Formula, Functional, Remark, Bond dissociation enthalpy at 298 K [kJ/mol]
gas-phase reaction NiCl2(PH3) → NiCl2 + PH3, CCSD(T)//PBE0-D3(BJ), a ground state's spin is unsure; the program warned about an electronic state, 74.6
gas-phase reaction ZnMe(OAc) → ZnMe + OAc, CCSD(T)//PBE0-D3(BJ), not checked against measurements; the program warned about an electronic state, 463.4
gas-phase reaction Hf(NMe2)3(O2CH) → Hf(NMe2)3 + O2CH, CCSD(T)//PBE0-D3(BJ), not checked against measurements; a large T1 diagnostic; the program warned about an electronic state, 580.7